DFT results

When an O vacancy with one H 2.5 Å away (charge 0; as H on metal; the missing O was bonded to 2 In and 2 Zn; the metals nearest to the vacant site are In at 2.3 Å, Zn at 2.4 Å, Zn at 2.4 Å, In at 2.8 Å and Zn at 2.9 Å) in InGaZnO₄ in the amorphous phase is calculated with HSE06 (remark: not checked against measurements; a learned potential made the glass; it may ionize in a larger cell), the Eq − ½(E_(q−1) + E_(q+1)) (> 0: charge state q never stable) is 0.87 eV.